DFT results

the reaction MoO2Cl2(g) + 3 SiH3CH3(g) → MoSi2(s) + SiCl2(g) + 2 CO(g) + 15/2 H2(g) + CH3(g) by optB88-vdW//rev-vdW-DF2 (remark: this method missed its lab check, putting depositions too far uphill) -> electronic reaction energy 6.16 eV, reaction free energy with each gas at 1 bar (200 °C) 0.97 eV, reaction free energy with each gas at 1 bar (300 °C) 0.08 eV, reaction free energy with each gas at 1 bar (400 °C) -0.82 eV
reaction 14/3 RhAl(s) + [RhCl(PF3)2]2(g) → 4 AlF3(s) + 28/9 Rh2P(s) + 4/9 RhP2(s) + 1/3 [AlCl3]2(g) by RPBE//rev-vdW-DF2 (remark: this method missed its lab check, putting depositions too far uphill) -> electronic reaction energy -15.19 eV, reaction free energy with each gas at 1 bar (200 °C) -13.78 eV, reaction free energy with each gas at 1 bar (300 °C) -13.49 eV, reaction free energy with each gas at 1 bar (400 °C) -13.19 eV
the reaction 7 Al(CH3CH(CH2)CH3)3(g) + TiF4(g) → Al3Ti(s) + 4 Al(CH3CH(CH2)CH3)2F(g) + 13 CH3C(CH2)CH3(g) + 13/2 H2(g) by RPBE//rev-vdW-DF2 (remark: this method missed its lab check, putting depositions too far uphill) -> electronic reaction energy 4.51 eV, reaction free energy with each gas at 1 bar (200 °C) -8.42 eV, reaction free energy with each gas at 1 bar (300 °C) -10.74 eV, reaction free energy with each gas at 1 bar (400 °C) -13.05 eV
reaction 1/2 [RhCl3]2(g) + 3 SiH3Cl(g) → RhSi(s) + 2 SiHCl3(g) + 7/2 H2(g) by rev-vdW-DF2 (remark: this method missed its lab check, putting depositions too far uphill) -> electronic reaction energy -6.06 eV, reaction free energy with each gas at 1 bar (200 °C) -6.93 eV, reaction free energy with each gas at 1 bar (300 °C) -7.08 eV, reaction free energy with each gas at 1 bar (400 °C) -7.24 eV
reaction Ru(C6H6)(tmm)(g) + 8 O3(g) → Ru(s) + C6H6(g) + 4 CO2(g) + 3 H2(g) + 8 O2(g), tmm: trimethylenemethane by rev-vdW-DF2 (remark: this method missed its lab check, putting depositions too far uphill) -> electronic reaction energy -27.86 eV, reaction free energy with each gas at 1 bar (200 °C) -32.75 eV, reaction free energy with each gas at 1 bar (300 °C) -33.69 eV, reaction free energy with each gas at 1 bar (400 °C) -34.62 eV
reaction Rh(Me-amd)(CO)2(g) + 5/2 O3(g) → Rh(s) + 2 HCN(g) + 3 CO(g) + 5/2 O2(g) + CH4(g) + 3/2 H2O(g), Me-amd: N,N'-dimethylacetamidinate by optB88-vdW//rev-vdW-DF2 (remark: this method missed its lab check, putting depositions too far uphill) -> electronic reaction energy -4.13 eV, reaction free energy with each gas at 1 bar (200 °C) -9.06 eV, reaction free energy with each gas at 1 bar (300 °C) -10.00 eV, reaction free energy with each gas at 1 bar (400 °C) -10.93 eV
reaction Ti(CH3)Cl3(g) + [AlCl3]2(g) + 7/2 H2(g) → TiAl(s) + Al(CH3)Cl2(g) + 7 HCl(g) by r2SCAN+rVV10//rev-vdW-DF2 (remark: this method missed its lab check, putting depositions too far uphill) -> electronic reaction energy 8.38 eV, reaction free energy with each gas at 1 bar (200 °C) 6.56 eV, reaction free energy with each gas at 1 bar (300 °C) 6.19 eV, reaction free energy with each gas at 1 bar (400 °C) 5.82 eV
reaction MoH2Cp2(g) + 10 H2O2(g) → Mo(s) + 10 CO2(g) + 16 H2(g) by r2SCAN+rVV10//rev-vdW-DF2 (remark: this method missed its lab check, putting depositions too far uphill) -> electronic reaction energy -26.23 eV, reaction free energy with each gas at 1 bar (200 °C) -37.46 eV, reaction free energy with each gas at 1 bar (300 °C) -39.21 eV, reaction free energy with each gas at 1 bar (400 °C) -40.98 eV
the reaction 4 [Al(N(CH3)2)3]2(g) + RuCl2(CO)3(g) → RuAl6(s) + 2 AlCl(g) + 12 HN(CH3)2(g) + 12 CH3NCH2(g) + 3 CO(g) by optB88-vdW//rev-vdW-DF2 (remark: this method missed its lab check, putting depositions too far uphill) -> electronic reaction energy 30.59 eV, reaction free energy with each gas at 1 bar (200 °C) 9.75 eV, reaction free energy with each gas at 1 bar (300 °C) 5.76 eV, reaction free energy with each gas at 1 bar (400 °C) 1.81 eV
reaction Pt(CH3)2(cod)(g) + 2 SiH3Cl(g) → PtSi(s) + SiCl2(g) + 4 C2H2(g) + 5 H2(g) + 2 CH3(g), cod: 1,5-cyclooctadiene by rev-vdW-DF2 (remark: this method missed its lab check, putting depositions too far uphill) -> electronic reaction energy 12.83 eV, reaction free energy with each gas at 1 bar (200 °C) 5.21 eV, reaction free energy with each gas at 1 bar (300 °C) 3.87 eV, reaction free energy with each gas at 1 bar (400 °C) 2.51 eV
reaction IrF₆(gas) + 8 Al(CH₃)₂Cl(gas) ⟶ IrAl(solid) + 4 Al(CH₃)Cl₂(gas) + 3 Al(CH₃)F₂(gas) + 9 CH₃(gas) by r2SCAN+rVV10//rev-vdW-DF2 (remark: this method missed its lab check, putting depositions too far uphill) -> electronic reaction energy -0.89 eV, reaction free energy with each gas at 1 bar (200 °C) -6.17 eV, reaction free energy with each gas at 1 bar (300 °C) -7.10 eV, reaction free energy with each gas at 1 bar (400 °C) -8.02 eV
reaction NbCp(CO)4(g) + 2 SiH4(g) → NbSi2(s) + 5/2 C2H2(g) + 4 CO(g) + 4 H2(g) by rev-vdW-DF2 (remark: this method missed its lab check, putting depositions too far uphill) -> electronic reaction energy 7.31 eV, reaction free energy with each gas at 1 bar (200 °C) 1.82 eV, reaction free energy with each gas at 1 bar (300 °C) 0.79 eV, reaction free energy with each gas at 1 bar (400 °C) -0.24 eV
the reaction Ir(cod)Cp(g) + 5/4 CH3CH2OH(g) → Ir(s) + 13/8 cod(g) + 5/4 CH3CHO(g), cod: 1,5-cyclooctadiene by RPBE//rev-vdW-DF2 (remark: this method missed its lab check, putting depositions too far uphill) -> electronic reaction energy -0.11 eV, reaction free energy with each gas at 1 bar (200 °C) -0.79 eV, reaction free energy with each gas at 1 bar (300 °C) -0.93 eV, reaction free energy with each gas at 1 bar (400 °C) -1.06 eV
the reaction [NiCl2]2(g) + 8/7 SiH3CH3(g) → Ni2Si(s) + 1/7 SiCl4(g) + 8/7 CH3(g) + 24/7 HCl(g) by r2SCAN+rVV10//rev-vdW-DF2 (remark: this method missed its lab check, putting depositions too far uphill) -> electronic reaction energy -0.91 eV, reaction free energy with each gas at 1 bar (200 °C) -2.31 eV, reaction free energy with each gas at 1 bar (300 °C) -2.57 eV, reaction free energy with each gas at 1 bar (400 °C) -2.83 eV
the reaction Ni(acac)2(g) + 2/3 Si3H8(g) → NiSi2(s) + 3 C2H2(g) + 4 CO(g) + 20/3 H2(g), acac: acetylacetonate by r2SCAN+rVV10//rev-vdW-DF2 (remark: this method missed its lab check, putting depositions too far uphill) -> electronic reaction energy 13.04 eV, reaction free energy with each gas at 1 bar (200 °C) 3.60 eV, reaction free energy with each gas at 1 bar (300 °C) 1.95 eV, reaction free energy with each gas at 1 bar (400 °C) 0.29 eV
reaction 3 Ir(EtCp)(cod)(g) + 10 SiH3Cl(g) → Ir3Si5(s) + 3 cyclo[C(CHCH3)CHCHCHCH](g) + 3 CHCCCH(g) + 5 SiCl2(g) + 6 C2H2(g) + 51/2 H2(g), cod: 1,5-cyclooctadiene by RPBE//rev-vdW-DF2 (remark: this method missed its lab check, putting depositions too far uphill) -> electronic reaction energy 29.89 eV, reaction free energy with each gas at 1 bar (200 °C) 5.61 eV, reaction free energy with each gas at 1 bar (300 °C) 1.37 eV, reaction free energy with each gas at 1 bar (400 °C) -2.92 eV
reaction WF₆(g) + 3/2 SiH₂I₂(g) → W(s) + 3/2 SiF₄(g) + 3 HI(g) by rev-vdW-DF2 (remark: this method missed its lab check, putting depositions too far uphill) -> electronic reaction energy -2.97 eV, reaction free energy with each gas at 1 bar (200 °C) -4.19 eV, reaction free energy with each gas at 1 bar (300 °C) -4.42 eV, reaction free energy with each gas at 1 bar (400 °C) -4.65 eV
reaction Ni(tmeda)Cl2(g) + 2 Al(C2H5)3(g) → Ni(s) + 2 Al(C2H5)2Cl(g) + tmeda(g) + C2H4(g) + C2H6(g), tmeda: tetramethylethylenediamine by r2SCAN+rVV10//rev-vdW-DF2 (remark: this method missed its lab check, putting depositions too far uphill) -> electronic reaction energy -0.91 eV, reaction free energy with each gas at 1 bar (200 °C) -2.56 eV, reaction free energy with each gas at 1 bar (300 °C) -2.88 eV, reaction free energy with each gas at 1 bar (400 °C) -3.18 eV
reaction 2 RuCl4(g) + 14 SiH3Cl(g) → Ru2Si3(s) + 11 SiCl2(g) + 21 H2(g) by rev-vdW-DF2 (remark: this method missed its lab check, putting depositions too far uphill) -> electronic reaction energy 0.96 eV, reaction free energy with each gas at 1 bar (200 °C) -9.42 eV, reaction free energy with each gas at 1 bar (300 °C) -11.33 eV, reaction free energy with each gas at 1 bar (400 °C) -13.27 eV
reaction 3 Rh(CH2CHCH2)(CO)2(g) + 2 Si2H6(g) → Rh3Si4(s) + 3 CH3CHCH2(g) + 6 CO(g) + 9/2 H2(g) by r2SCAN+rVV10//rev-vdW-DF2 (remark: this method missed its lab check, putting depositions too far uphill) -> electronic reaction energy -4.05 eV, reaction free energy with each gas at 1 bar (200 °C) -9.21 eV, reaction free energy with each gas at 1 bar (300 °C) -10.23 eV, reaction free energy with each gas at 1 bar (400 °C) -11.23 eV
the reaction Sc(MeCp)3(g) + 3/2 [AlI3]2(g) + 3 H2(g) → Al3Sc(s) + 3 cyclo[C(CH2)CHCHCHCH](g) + 9 HI(g) by RPBE//rev-vdW-DF2 (remark: this method missed its lab check, putting depositions too far uphill) -> electronic reaction energy 13.31 eV, reaction free energy with each gas at 1 bar (200 °C) 7.93 eV, reaction free energy with each gas at 1 bar (300 °C) 6.98 eV, reaction free energy with each gas at 1 bar (400 °C) 6.04 eV
the reaction 13 NiSi2(s) + Ni(acac)2(g) → 14 NiSi(s) + 2 SiO2(s) + 10 SiC(s) + 7 H2(g), acac: acetylacetonate by r2SCAN+rVV10//rev-vdW-DF2 (remark: this method missed its lab check, putting depositions too far uphill) -> electronic reaction energy -15.16 eV, reaction free energy with each gas at 1 bar (200 °C) -18.76 eV, reaction free energy with each gas at 1 bar (300 °C) -19.19 eV, reaction free energy with each gas at 1 bar (400 °C) -19.63 eV
reaction Ni(iPr-amd)2(g) + SiH2Cl2(g) → NiSi(s) + 2 CH3CH(CH3)NCCH2(g) + 2 CH3CN(g) + C2H2(g) + 4 H2(g) + 2 HCl(g), iPr-amd: N,N'-diisopropylacetamidinate by r2SCAN+rVV10//rev-vdW-DF2 (remark: this method missed its lab check, putting depositions too far uphill) -> electronic reaction energy 10.04 eV, reaction free energy with each gas at 1 bar (200 °C) 2.21 eV, reaction free energy with each gas at 1 bar (300 °C) 0.86 eV, reaction free energy with each gas at 1 bar (400 °C) -0.50 eV
reaction 31 NiCp2(g) + 12 SiCl4(g) + 55 H2(g) → Ni31Si12(s) + 62 CpH(g) + 48 HCl(g) by optB88-vdW//rev-vdW-DF2 (remark: this method missed its lab check, putting depositions too far uphill) -> electronic reaction energy -9.79 eV, reaction free energy with each gas at 1 bar (200 °C) -19.08 eV, reaction free energy with each gas at 1 bar (300 °C) -21.93 eV, reaction free energy with each gas at 1 bar (400 °C) -24.49 eV
the reaction 16/3 CuAl2(s) + [CuCl]4(g) → 28/3 CuAl(s) + 2/3 [AlCl3]2(g) by r2SCAN+rVV10//rev-vdW-DF2 (remark: this method missed its lab check, putting depositions too far uphill) -> electronic reaction energy -7.93 eV, reaction free energy with each gas at 1 bar (200 °C) -7.28 eV, reaction free energy with each gas at 1 bar (300 °C) -7.15 eV, reaction free energy with each gas at 1 bar (400 °C) -7.01 eV
reaction Co(acac)3(g) + SiH3CH3(g) → CoSi(s) + 13/5 CH2CCHCCH(g) + 3 CO2(g) + 83/10 H2(g), acac: acetylacetonate by r2SCAN+rVV10//rev-vdW-DF2 (remark: this method missed its lab check, putting depositions too far uphill) -> electronic reaction energy 14.70 eV, reaction free energy with each gas at 1 bar (200 °C) 4.70 eV, reaction free energy with each gas at 1 bar (300 °C) 3.00 eV, reaction free energy with each gas at 1 bar (400 °C) 1.29 eV
reaction 2 Ni(acac)2(g) + 7 Al(CH3)3(g) + 4 H2(g) → Ni2Al3(s) + 4 AlH2(acac)(g) + 21 CH3(g), acac: acetylacetonate by RPBE//rev-vdW-DF2 (remark: this method missed its lab check, putting depositions too far uphill) -> electronic reaction energy 27.11 eV, reaction free energy with each gas at 1 bar (200 °C) 17.30 eV, reaction free energy with each gas at 1 bar (300 °C) 15.63 eV, reaction free energy with each gas at 1 bar (400 °C) 13.99 eV
reaction 21 NiSi(s) + NiCp2(g) → 11 Ni2Si(s) + 10 SiC(s) + 5 H2(g) by RPBE//rev-vdW-DF2 (remark: this method missed its lab check, putting depositions too far uphill) -> electronic reaction energy -2.12 eV, reaction free energy with each gas at 1 bar (200 °C) -4.80 eV, reaction free energy with each gas at 1 bar (300 °C) -5.16 eV, reaction free energy with each gas at 1 bar (400 °C) -5.50 eV
the reaction 49/3 CuAl2(s) + Cu(hfac)(vtms)(g) → 2/3 Al2O3(s) + 3 Al4C3(s) + 2 AlF3(s) + 52/3 CuAl(s) + SiC(s) + 13/2 H2(g), hfac: hexafluoroacetylacetonate, vtms: vinyltrimethylsilane, SiC5H12 by RPBE//rev-vdW-DF2 (remark: this method missed its lab check, putting depositions too far uphill) -> electronic reaction energy -19.35 eV, reaction free energy with each gas at 1 bar (200 °C) -21.95 eV, reaction free energy with each gas at 1 bar (300 °C) -22.18 eV, reaction free energy with each gas at 1 bar (400 °C) -22.41 eV
reaction 9/4 RhSi(s) + SiH3Cl(g) → 3/4 Rh3Si4(s) + 1/4 SiCl4(g) + 3/2 H2(g) by r2SCAN+rVV10//rev-vdW-DF2 (remark: not checked against measurements) -> electronic reaction energy -0.24 eV, reaction free energy with each gas at 1 bar (200 °C) -0.56 eV, reaction free energy with each gas at 1 bar (300 °C) -0.62 eV, reaction free energy with each gas at 1 bar (400 °C) -0.68 eV
the reaction 8/3 CoAl(s) + Co(acac)2(g) → 4/3 Al2O3(s) + 11/3 Co(s) + 13/2 C(s) + 7/2 CH4(g), acac: acetylacetonate by rev-vdW-DF2 (remark: this method missed its lab check, putting depositions too far uphill) -> electronic reaction energy -13.44 eV, reaction free energy with each gas at 1 bar (200 °C) -14.57 eV, reaction free energy with each gas at 1 bar (300 °C) -14.75 eV, reaction free energy with each gas at 1 bar (400 °C) -14.92 eV
reaction 2 Al3Ti(s) + Al(CH3)2Cl(g) → 1/3 AlCl3(s) + 2 TiC(s) + 20/3 Al(s) + 3 H2(g) by r2SCAN+rVV10//rev-vdW-DF2 (remark: this method missed its lab check, putting depositions too far uphill) -> electronic reaction energy 0.02 eV, reaction free energy with each gas at 1 bar (200 °C) -1.27 eV, reaction free energy with each gas at 1 bar (300 °C) -1.43 eV, reaction free energy with each gas at 1 bar (400 °C) -1.59 eV